Relaxed structures from a DFT study of Al on Ge's site at the Lomer edge dislocation in Ge (Fd-3m)

They can include metastable forms and reference structures, such as a clean host or a free molecule. Learned potentials proposed many of the starting structures, and made any amorphous part.

The defect in the dipole's cell (AlGe559, charge -1), relaxed in r2SCAN:
560
Lattice="19.962 -20.1924 -2.0262 19.9653 20.1924 1.9898 0 0 16.0607" pbc="T T T"
Ge 20.039 -18.034 -0.019
Ge 22.145 -16.591 -0.022
Ge 18.161 -16.549 -0.02
Ge 20.484 -12.271 -0.019
Ge 24.497 -12.272 -0.024
Ge 16.581 -12.212 -0.017
Ge 12.665 -12.076 -0.008
Ge 10.644 -10.762 -0.007
Ge 14.664 -10.754 -0.008
Ge 18.554 -10.794 -0.016
Ge 22.494 -10.822 -0.022
Ge 26.566 -10.849 -0.026
Ge 8.646 -6.772 -0.009
Ge 12.642 -6.771 -0.013
Ge 16.518 -6.606 -0.016
Ge 20.393 -6.491 -0.02
Ge 24.426 -6.453 -0.024
Ge 28.558 -6.308 -0.027
Ge 32.659 -6.308 -0.029
Ge 10.643 -5.474 -0.011
Ge 6.782 -5.264 -0.009
Ge 14.505 -5.264 -0.013
Ge 18.354 -5.055 -0.018
Ge 22.334 -5.033 -0.021
Ge 26.398 -4.957 -0.025
Ge 34.818 -4.957 -0.032
Ge 30.608 -4.775 -0.029
Ge 9.397 -1.309 -0.011
Ge 11.89 -1.309 -0.012
Ge 5.633 -0.821 -0.005
Ge 15.655 -0.819 -0.016
Ge 1.6 -0.744 -0.003
Ge 19.689 -0.744 -0.018
Ge 23.733 -0.69 -0.02
Ge 37.485 -0.689 -0.036
Ge 27.838 -0.558 -0.012
Ge 33.382 -0.556 -0.021
Ge 19.677 -19.443 1.989
Ge 22.328 -15.157 1.986
Ge 18.347 -15.132 1.989
Ge 20.386 -13.7 1.987
Ge 24.419 -13.739 1.983
Ge 16.51 -13.581 1.992
Ge 10.644 -9.423 1.998
Ge 14.666 -9.415 1.997
Ge 18.557 -9.397 1.991
Ge 22.497 -9.37 1.985
Ge 26.568 -9.345 1.982
Ge 30.608 -9.336 1.979
Ge 8.63 -8.1 2
Ge 12.657 -8.099 1.996
Ge 16.589 -7.972 1.995
Ge 20.486 -7.919 1.988
Ge 24.498 -7.921 1.984
Ge 28.581 -7.828 1.981
Ge 10.644 -4.171 1.996
Ge 6.869 -3.901 1.998
Ge 14.421 -3.901 1.994
Ge 18.174 -3.637 1.988
Ge 22.156 -3.599 1.987
Ge 26.268 -3.501 1.987
Ge 34.95 -3.5 1.98
Ge 30.609 -3.245 1.983
Ge 8.871 -2.597 1.997
Ge 12.416 -2.598 1.996
Ge 5.189 -2.218 2.002
Ge 16.098 -2.216 1.991
Ge 20.05 -2.152 1.989
Ge 24.072 -2.111 1.986
Ge 37.144 -2.11 1.971
Ge 28.237 -1.981 1.987
Ge 32.978 -1.98 1.978
Ge 8.271 1.971 2
Ge 13.018 1.971 1.993
Ge 4.1 2.113 2.004
Ge 17.19 2.114 1.99
Ge 21.214 2.158 1.986
Ge 25.168 2.221 1.982
Ge 36.051 2.223 1.971
Ge 28.849 2.606 1.975
Ge 32.371 2.603 1.975
Ge 10.643 3.239 1.997
Ge 6.299 3.495 2.001
Ge 14.989 3.495 1.994
Ge 19.106 3.601 1.99
Ge 23.092 3.642 1.986
Ge 26.844 3.908 1.977
Ge 34.373 3.908 1.972
Ge 30.61 4.195 1.993
Ge 8.619 7.826 1.999
Ge 12.672 7.826 1.996
Ge 16.756 7.92 1.993
Ge 20.77 7.921 1.988
Ge 24.672 7.98 1.981
Ge 28.59 8.115 1.985
Ge 10.645 9.334 1.998
Ge 14.685 9.343 1.995
Ge 18.758 9.369 1.992
Ge 22.699 9.4 1.985
Ge 26.589 9.436 1.989
Ge 24.736 13.586 1.982
Ge 16.829 13.739 1.993
Ge 20.86 13.701 1.989
Ge 22.898 15.136 1.986
Ge 18.919 15.159 1.99
Ge 20.039 -18.035 3.997
Ge 22.145 -16.591 3.994
Ge 18.161 -16.549 3.997
Ge 20.483 -12.272 3.996
Ge 24.496 -12.273 3.991
Ge 16.582 -12.21 4
Ge 12.659 -12.083 4.003
Ge 10.644 -10.76 4.005
Ge 14.661 -10.758 4.001
Ge 18.554 -10.792 3.999
Ge 22.493 -10.823 3.992
Ge 26.566 -10.85 3.989
Ge 8.646 -6.769 4.007
Ge 12.642 -6.767 4.003
Ge 16.522 -6.6 4
Ge 20.393 -6.491 3.996
Ge 24.424 -6.457 3.994
Ge 28.557 -6.311 3.99
Ge 32.66 -6.311 3.987
Ge 10.643 -5.471 4.005
Ge 6.781 -5.261 4.007
Ge 14.507 -5.261 4.002
Ge 18.357 -5.051 3.997
Ge 22.334 -5.034 3.994
Ge 26.396 -4.963 3.993
Ge 34.819 -4.962 3.986
Ge 30.608 -4.779 3.989
Ge 9.398 -1.309 4.005
Ge 11.891 -1.309 4.004
Ge 5.632 -0.821 4.011
Ge 15.655 -0.819 3.999
Ge 1.599 -0.745 4.013
Ge 19.69 -0.744 3.997
Ge 23.732 -0.693 3.994
Ge 37.486 -0.692 3.979
Ge 27.836 -0.557 3.99
Ge 33.382 -0.556 3.982
Ge 7.862 0.555 4.008
Ge 13.425 0.556 4.001
Ge 3.756 0.695 4.012
Ge 17.531 0.696 3.997
Ge 21.575 0.749 3.994
Ge 25.608 0.823 3.991
Ge 35.61 0.825 3.979
Ge 29.363 1.315 3.983
Ge 31.854 1.315 3.984
Ge 10.645 4.775 4.005
Ge 6.432 4.958 4.008
Ge 14.858 4.957 4.001
Ge 18.925 5.036 3.997
Ge 22.907 5.059 3.993
Ge 26.754 5.267 3.987
Ge 34.464 5.267 3.982
Ge 30.61 5.477 3.999
Ge 8.591 6.307 4.006
Ge 12.697 6.307 4.004
Ge 16.831 6.452 4
Ge 20.867 6.493 3.996
Ge 24.742 6.611 3.99
Ge 28.614 6.779 3.99
Ge 32.605 6.781 3.985
Ge 14.686 10.848 4.003
Ge 18.757 10.822 3.999
Ge 22.696 10.796 3.992
Ge 26.588 10.775 3.994
Ge 24.665 12.22 3.993
Ge 16.755 12.272 4.001
Ge 20.766 12.273 3.996
Ge 12.672 12.364 4.004
Ge 19.098 16.594 3.998
Ge 23.08 16.555 3.994
Ge 21.202 18.04 3.994
Ge 19.677 -19.443 6.005
Ge 22.328 -15.157 6.002
Ge 18.347 -15.132 6.006
Ge 20.386 -13.7 6.003
Ge 24.419 -13.739 5.999
Ge 16.51 -13.581 6.009
Ge 10.644 -9.424 6.012
Ge 14.666 -9.414 6.005
Ge 18.556 -9.398 6.007
Ge 22.495 -9.372 6.001
Ge 26.567 -9.346 5.997
Ge 30.608 -9.338 5.995
Ge 8.631 -8.1 6.013
Ge 12.656 -8.099 6.009
Ge 16.589 -7.971 6.005
Ge 20.486 -7.92 6.004
Ge 24.496 -7.925 5.999
Ge 28.581 -7.831 5.996
Ge 10.644 -4.171 6.013
Ge 6.869 -3.901 6.015
Ge 14.421 -3.901 6.011
Ge 18.174 -3.637 6.006
Ge 22.156 -3.599 6.002
Ge 26.27 -3.497 5.998
Ge 34.948 -3.497 5.992
Ge 30.609 -3.241 5.995
Ge 8.871 -2.597 6.013
Ge 12.416 -2.598 6.012
Ge 5.189 -2.218 6.018
Ge 16.099 -2.216 6.007
Ge 20.051 -2.152 6.005
Ge 24.072 -2.111 6.002
Ge 37.144 -2.111 5.987
Ge 28.239 -1.97 5.999
Ge 32.978 -1.97 5.991
Ge 8.271 1.971 6.016
Ge 13.018 1.971 6.009
Ge 4.1 2.113 6.02
Ge 17.19 2.114 6.005
Ge 21.214 2.157 6.002
Ge 25.166 2.22 6
Ge 36.053 2.221 5.989
Ge 28.84 2.599 5.994
Ge 32.378 2.598 5.994
Ge 10.643 3.239 6.013
Ge 6.299 3.496 6.016
Ge 14.989 3.495 6.01
Ge 19.106 3.602 6.006
Ge 23.091 3.642 6.003
Ge 26.84 3.908 5.997
Ge 34.377 3.909 5.993
Ge 30.61 4.177 5.995
Ge 8.619 7.826 6.014
Ge 12.672 7.826 6.011
Ge 16.757 7.919 6.008
Ge 20.771 7.92 6.003
Ge 24.671 7.982 5.999
Ge 28.596 8.108 5.997
Ge 10.645 9.333 6.013
Ge 14.686 9.342 6.01
Ge 18.759 9.368 6.006
Ge 22.699 9.401 6
Ge 26.593 9.432 5.998
Ge 24.732 13.592 5.998
Ge 16.83 13.736 6.011
Ge 20.86 13.701 6.004
Ge 22.895 15.14 6.002
Ge 18.918 15.159 6.005
Ge 20.039 -18.034 8.013
Ge 22.145 -16.591 8.009
Ge 18.161 -16.549 8.014
Ge 20.484 -12.272 8.012
Ge 24.497 -12.272 8.007
Ge 16.581 -12.211 8.018
Ge 12.666 -12.074 8.013
Ge 10.644 -10.762 8.017
Ge 14.665 -10.753 8.009
Ge 18.554 -10.794 8.014
Ge 22.493 -10.823 8.008
Ge 26.566 -10.85 8.005
Ge 8.646 -6.773 8.023
Ge 12.642 -6.771 8.019
Ge 16.518 -6.606 8.017
Ge 20.393 -6.492 8.011
Ge 24.424 -6.457 8.005
Ge 28.557 -6.311 8.002
Ge 32.66 -6.311 8
Ge 10.643 -5.474 8.02
Ge 6.783 -5.264 8.022
Ge 14.505 -5.264 8.018
Ge 18.354 -5.055 8.013
Ge 22.333 -5.034 8.01
Ge 26.396 -4.963 8.004
Ge 34.82 -4.963 7.997
Ge 30.608 -4.779 8.001
Ge 9.398 -1.309 8.021
Ge 11.891 -1.309 8.02
Ge 5.632 -0.821 8.026
Ge 15.655 -0.819 8.015
Ge 1.599 -0.744 8.028
Ge 19.69 -0.744 8.013
Ge 23.732 -0.693 8.01
Ge 37.486 -0.692 7.995
Ge 27.836 -0.557 8.009
Ge 33.383 -0.556 8
Ge 7.862 0.556 8.024
Ge 13.426 0.556 8.017
Ge 3.756 0.695 8.028
Ge 17.532 0.696 8.013
Ge 21.575 0.749 8.011
Ge 25.608 0.823 8.01
Ge 35.61 0.825 7.998
Ge 29.363 1.316 8.006
Ge 31.854 1.315 8.005
Ge 10.645 4.775 8.021
Ge 6.432 4.958 8.024
Ge 14.858 4.958 8.017
Ge 18.926 5.035 8.013
Ge 22.907 5.059 8.011
Ge 26.754 5.267 8.006
Ge 34.464 5.267 8.002
Ge 30.611 5.476 7.992
Ge 8.591 6.307 8.022
Ge 12.697 6.307 8.019
Ge 16.832 6.452 8.016
Ge 20.867 6.493 8.012
Ge 24.742 6.611 8.006
Ge 28.615 6.779 8.004
Ge 32.604 6.781 7.999
Ge 14.687 10.846 8.018
Ge 18.758 10.819 8.014
Ge 22.697 10.795 8.008
Ge 26.588 10.775 8.002
Ge 24.665 12.22 8.004
Ge 16.757 12.267 8.016
Ge 20.766 12.272 8.011
Ge 12.672 12.362 8.019
Ge 19.098 16.593 8.014
Ge 23.08 16.555 8.011
Ge 21.202 18.04 8.011
Ge 19.678 -19.443 10.021
Ge 22.328 -15.156 10.017
Ge 18.347 -15.131 10.022
Ge 20.386 -13.699 10.018
Ge 24.42 -13.739 10.014
Ge 16.503 -13.586 10.024
Ge 10.644 -9.431 10.029
Ge 14.66 -9.426 10.025
Ge 18.555 -9.399 10.022
Ge 22.496 -9.37 10.016
Ge 26.568 -9.345 10.012
Ge 30.608 -9.336 10.01
Ge 8.632 -8.105 10.029
Ge 12.655 -8.104 10.026
Ge 16.583 -7.979 10.024
Ge 20.484 -7.92 10.019
Ge 24.497 -7.921 10.014
Ge 28.581 -7.828 10.011
Ge 10.644 -4.173 10.028
Ge 6.869 -3.903 10.03
Ge 14.42 -3.902 10.026
Ge 18.173 -3.638 10.02
Ge 22.156 -3.599 10.017
Ge 26.268 -3.5 10.009
Ge 34.95 -3.5 10.003
Ge 30.609 -3.245 10.007
Ge 8.872 -2.598 10.028
Ge 12.416 -2.599 10.027
Ge 5.19 -2.219 10.033
Ge 16.098 -2.217 10.022
Ge 20.05 -2.153 10.02
Ge 24.072 -2.111 10.018
Ge 37.144 -2.111 10.003
Ge 28.238 -1.979 10.013
Ge 32.979 -1.979 10.005
Ge 8.271 1.971 10.032
Ge 13.018 1.971 10.025
Ge 4.1 2.113 10.036
Ge 17.19 2.114 10.021
Ge 21.214 2.158 10.019
Ge 25.168 2.221 10.018
Ge 36.051 2.223 10.007
Ge 28.848 2.607 10.013
Ge 32.371 2.604 10.013
Ge 10.643 3.239 10.029
Ge 6.299 3.496 10.032
Ge 14.989 3.495 10.025
Ge 19.106 3.602 10.021
Ge 23.092 3.642 10.02
Ge 26.843 3.909 10.016
Ge 34.373 3.909 10.012
Ge 30.61 4.195 9.999
Ge 8.619 7.826 10.03
Ge 12.672 7.826 10.027
Ge 16.757 7.919 10.024
Ge 20.77 7.92 10.019
Ge 24.672 7.98 10.016
Ge 28.59 8.115 10.008
Ge 10.645 9.333 10.029
Ge 14.686 9.342 10.026
Ge 18.759 9.368 10.022
Ge 22.699 9.399 10.016
Ge 26.589 9.436 10.007
Ge 24.736 13.585 10.015
Ge 16.831 13.735 10.022
Ge 20.86 13.7 10.019
Ge 22.898 15.135 10.017
Ge 18.919 15.158 10.02
Ge 20.048 -18.033 12.027
Ge 18.171 -16.551 12.027
Ge 22.151 -16.591 12.024
Ge 20.482 -12.272 12.027
Ge 24.496 -12.272 12.022
Ge 16.578 -12.213 12.031
Ge 12.652 -12.103 12.032
Ge 10.644 -10.77 12.035
Ge 14.65 -10.771 12.031
Ge 18.551 -10.795 12.029
Ge 22.493 -10.823 12.023
Ge 26.566 -10.849 12.02
Ge 8.647 -6.774 12.037
Ge 12.641 -6.772 12.033
Ge 16.518 -6.607 12.031
Ge 20.393 -6.491 12.026
Ge 24.426 -6.453 12.022
Ge 28.558 -6.308 12.019
Ge 32.66 -6.308 12.016
Ge 10.643 -5.475 12.035
Ge 6.783 -5.265 12.037
Ge 14.505 -5.265 12.033
Ge 18.354 -5.056 12.028
Ge 22.334 -5.034 12.025
Ge 26.398 -4.957 12.021
Ge 34.818 -4.957 12.014
Ge 30.608 -4.775 12.018
Ge 9.397 -1.309 12.036
Ge 11.89 -1.309 12.035
Ge 5.633 -0.821 12.041
Ge 15.655 -0.82 12.029
Ge 1.6 -0.744 12.043
Ge 19.689 -0.744 12.028
Ge 23.734 -0.69 12.025
Ge 37.485 -0.689 12.009
Ge 27.838 -0.555 12.012
Ge 33.381 -0.555 12.004
Ge 7.861 0.555 12.04
Ge 13.426 0.556 12.033
Ge 3.757 0.695 12.043
Ge 17.53 0.696 12.028
Ge 21.574 0.749 12.027
Ge 25.612 0.824 12.027
Ge 35.607 0.825 12.015
Ge 29.36 1.313 12.022
Ge 31.856 1.311 12.021
Ge 10.645 4.774 12.037
Ge 6.433 4.958 12.04
Ge 14.857 4.957 12.033
Ge 18.925 5.036 12.028
Ge 22.907 5.06 12.027
Ge 26.765 5.268 12.027
Ge 34.453 5.268 12.022
Ge 30.612 5.461 12.009
Ge 8.592 6.307 12.037
Ge 12.697 6.306 12.034
Ge 16.831 6.452 12.031
Ge 20.867 6.492 12.027
Ge 24.749 6.606 12.022
Ge 28.632 6.776 12.002
Ge 32.587 6.78 11.996
Ge 14.686 10.847 12.033
Ge 18.758 10.821 12.03
Ge 22.698 10.794 12.024
Ge 26.594 10.764 12.022
Ge 24.671 12.213 12.022
Ge 16.756 12.271 12.031
Ge 20.768 12.272 12.026
Ge 12.672 12.364 12.035
Ge 19.098 16.593 12.028
Ge 23.081 16.553 12.025
Ge 21.203 18.039 12.026
Ge 19.678 -19.443 14.033
Ge 22.329 -15.157 14.032
Ge 18.347 -15.131 14.034
Ge 20.386 -13.699 14.034
Ge 24.42 -13.739 14.029
Ge 16.504 -13.586 14.037
Ge 10.644 -9.431 14.041
Ge 14.66 -9.426 14.037
Ge 18.556 -9.399 14.036
Ge 22.496 -9.37 14.031
Ge 26.568 -9.344 14.027
Ge 30.608 -9.336 14.025
Ge 8.632 -8.105 14.045
Ge 12.655 -8.104 14.041
Ge 16.583 -7.979 14.037
Ge 20.484 -7.92 14.034
Ge 24.497 -7.921 14.029
Ge 28.581 -7.827 14.026
Ge 10.644 -4.173 14.042
Ge 6.869 -3.902 14.044
Ge 14.42 -3.902 14.04
Ge 18.173 -3.638 14.035
Ge 22.157 -3.598 14.032
Ge 26.273 -3.492 14.028
Ge 34.946 -3.493 14.022
Ge 30.61 -3.235 14.025
Ge 8.871 -2.597 14.043
Ge 12.416 -2.599 14.042
Ge 5.19 -2.219 14.048
Ge 16.098 -2.217 14.037
Ge 20.05 -2.153 14.035
Ge 24.072 -2.11 14.033
Ge 37.144 -2.109 14.017
Ge 28.239 -1.962 14.029
Ge 32.978 -1.962 14.022
Ge 8.272 1.972 14.046
Ge 13.017 1.972 14.039
Ge 17.185 2.115 14.036
Ge 21.205 2.159 14.033
Ge 25.16 2.227 14.032
Ge 36.06 2.228 14.02
Ge 28.845 2.588 14.025
Ge 32.373 2.584 14.025
Ge 10.644 3.236 14.043
Ge 6.301 3.495 14.046
Ge 14.987 3.495 14.04
Ge 19.1 3.601 14.036
Ge 23.081 3.64 14.033
Ge 26.852 3.89 14.027
Ge 34.364 3.889 14.023
Al 30.609 4.182 14.028
Ge 8.619 7.826 14.045
Ge 12.672 7.826 14.042
Ge 16.757 7.92 14.039
Ge 20.772 7.92 14.034
Ge 24.674 7.979 14.029
Ge 28.603 8.089 14.026
Ge 10.645 9.334 14.043
Ge 14.686 9.343 14.041
Ge 18.759 9.368 14.037
Ge 22.702 9.398 14.031
Ge 26.603 9.42 14.028
Ge 24.736 13.585 14.029
Ge 16.829 13.739 14.039
Ge 20.86 13.701 14.034
Ge 22.899 15.135 14.032
Ge 18.919 15.159 14.036
Ge 4.104 2.114 14.05
Ge 13.425 0.556 16.046
Ge 17.531 0.696 16.042
Ge 21.574 0.75 16.039
Ge 25.612 0.823 16.036
Ge 35.607 0.825 16.024
Ge 29.359 1.311 16.027
Ge 31.856 1.31 16.027
Ge 10.645 4.774 16.05
Ge 14.857 4.958 16.047
Ge 18.924 5.036 16.043
Ge 22.906 5.06 16.038
Ge 26.764 5.268 16.028
Ge 34.453 5.268 16.023
Ge 30.61 5.461 16.044
Ge 12.697 6.307 16.05
Ge 16.831 6.452 16.047
Ge 20.866 6.493 16.043
Ge 24.748 6.606 16.035
Ge 32.587 6.779 16.048
Ge 14.686 10.848 16.048
Ge 18.758 10.821 16.045
Ge 22.698 10.794 16.038
Ge 26.594 10.765 16.034
Ge 24.67 12.213 16.036
Ge 16.755 12.271 16.046
Ge 20.767 12.272 16.041
Ge 12.672 12.365 16.05
Ge 19.098 16.595 16.043
Ge 23.081 16.554 16.04
Ge 21.203 18.039 16.04
Ge 7.861 0.556 16.053
Ge 3.757 0.695 16.057
Ge 6.433 4.958 16.054
Ge 8.592 6.307 16.052
Ge 28.631 6.777 16.051
